Q: What does HSE06-D3(BJ)//r2SCAN+rVV10 give for the reaction N-H* + Ru(EtCp)2 → N-Ru(EtCp)* + EtCpH (Ru(EtCp)2 = bis(ethylcyclopentadienyl)ruthenium) at a full inhibitor layer of 1,2,4-triazole (bound by triazole + NH2* → C2H2N3* + NH3; 3.4 per nm²) on NH2/NH-terminated amorphous Si3N4 (4.3 NH2/nm², 4.3 NH/nm²) (1.16 nm² supercell) (remark: not checked against measurements; its edge-sharing tetrahedra may be unusually reactive; one patch of a glass that a learned potential made; the slab has a lower form)?
A: The apparent activation energy relative to the separated reactants is 2.53 eV, the ETS − EIS, with the adsorbed state as initial state (IS) is 3.48 eV, the shift of the transition-state energy by the inhibitor, inhibited less uninhibited surface, each at its best site is 0.86 eV, the reaction energy before product desorption, relative to the separated reactants is 1.30 eV and the E(separated products) − E(separated reactants) is 2.09 eV.

Q: What does r2SCAN molecular dynamics give for one impact of a neutral 5 eV Cl atom on fluorinated (-111) facet of m-HfO2 carrying 18.3 F per nm² (incident at 90° to the surface plane, undeflected path 1.14 Å from F and 1.30 Å from Hf, respectively 1.0 Å above and 0.5 Å below the highest host atom, depth positive below that atom, target temperature 0 K) (remark: one trajectory, not a mean)?
A: The projectile nearest-neighbour distance after 1.3 fs is 3.26 Å, the projectile nearest-neighbour distance after 13.3 fs is 2.68 Å, the projectile nearest-neighbour distance after 25.4 fs is 2.14 Å, the projectile nearest-neighbour distance after 36.8 fs is 1.88 Å, the projectile nearest-neighbour distance after 39 fs is 1.88 Å and the projectile nearest-neighbour distance after 60.8 fs is 2.34 Å.

Q: What does ωB97M-V/SMD//B3LYP-D4 with 12 explicit outer waters give for the aqueous [AgCl(OH)]⁻ ion (singlet with a linear ligand arrangement)?
A: The net intrinsic atomic orbital charge of the outer-sphere water molecules is -0.35 e.

Q: What does LAK on r2SCAN geometries give for an O atom (bonded to 1 In, 1 Ga and 1 Zn at 1.86 to 2.08 Å) in amorphous InGaZnO4 (cooled at 3 K/ps) (defect-free, quenched sample 3) (remark: such values missed their lab check; a learned potential made the glass)?
A: The C_Q (e²qQ/h) of ¹⁷O is 4.09 MHz.

Q: What does r2SCAN+rVV10//rev-vdW-DF2 give for adsorbed BC on Ru(0001) (remark: the same calculation in rev-vdW-DF2 missed its lab check)?
A: The formation energy referenced to gas-phase BH3, CH4 and H2 is 0.07 eV.

Q: What does PBEsol ΔSCF on r2SCAN+rVV10 geometries give for a C atom (in C6H17N2OZr; bonded to 3 H and N; C-N 1.44 Å) of the adsorbed product of the step O-Zr(NEtMe)3* + H2O → O-Zr(NEtMe)2(OH)* + HNEtMe (earlier: Zr(NEtMe)4 binds at O-H and loses NEtMe as HNEtMe) on α-cristobalite SiO2(101) with 4.9 Q³ silanols/nm² (surface concentration Γ = 0.61 nm⁻²) (remark: not checked against measurements; the product may have lower forms)?
A: The C 1s CLS vs. C bonded to 3 H and N in gaseous tetrakis(ethylmethylamido)zirconium(IV) is -0.03 eV.

Q: What does transition-state theory with Eckart tunneling on r2SCAN-D4//ωB97X-D3(BJ) give for the gas-phase abstraction Al(CH3)2Cl + H → Al(CH2)(CH3)Cl + H2?
A: The log10(k∞/cm³ molecule⁻¹ s⁻¹) at 100 °C is -11.1, the log10(k∞/cm³ molecule⁻¹ s⁻¹) at 200 °C is -11.0, the log10(k∞/cm³ molecule⁻¹ s⁻¹) at 300 °C is -10.9 and the log10(k∞/cm³ molecule⁻¹ s⁻¹) at 400 °C is -10.8.

Q: What does rev-vdW-DF2 give for SiBr2N(CH3)2 on Si-terminated C54-TiSi2(111) (remark: this method missed its lab check)?
A: The formation energy referenced to gas-phase CH4, NH3, SiH4, HBr and H2 is -1.61 eV.

Q: What does DFT (LDA) give for perovskite CaTiO3 with 1 Sc for Ti and 1 Ta for Ti in 8 formula units (lowest arrangement found, stress-free, space group P1, pseudocubic axes a ≤ b ≤ c) (remark: not checked against measurements)?
A: The a is 3.786 Å, the b is 3.803 Å, the unit cell parameter c is 3.805 Å, the volume per f.u. is 54.78 Å^3, the mean octahedron–anion–octahedron bond angle is 151.4 degrees and the maximum deviation of the cell angles from 90° is 1.5 degrees.

Q: What does rev-vdW-DF2 give for the CH3N(CH)CH2* fragmentation step giving CH3NCH* + CH2* on an IrAl(110) slab with an Al/Ir mixed termination (remark: this method missed its lab check)?
A: The Ea from the adsorbed reactant is 1.13 eV.

Q: What does rev-vdW-DF2//r2SCAN+rVV10 give for (cyclopentadienyl)tris(dimethylamido)hafnium adsorbed on a full inhibitor layer of CF3COOH (bound by CF3COOH → C2O2F3* + ½ H2; 6.1 per nm²), less one molecule per cell, on clean (111) surface of copper (1.48 nm² supercell) (remark: not checked against measurements; the adsorbed precursor is ionized, so this holds only at about one per cell)?
A: The ΔE_ads for the molecularly adsorbed state (negative = stable) is -0.95 eV.

Task: estimate the DFT (r2SCAN) result for oxygen vacancy with incorporated hydrogen near the interface between amorphous HfO2 and the amorphous InGaZnO4 beneath it (distance from interface 1 into the amorphous InGaZnO4: 1.0 Å) (remark: one site in one model; one charge is only metastable; the glass itself may hold the carrier; the passivant doesn't stay bonded at the defect; includes a wider rearrangement of the stack; its depth differs with its charge; the same calculation in HSE06 missed its lab check).
Answer: Fermi level above the amorphous InGaZnO4 VBM at which charge states +3 and +1 have equal formation energy 2.31 eV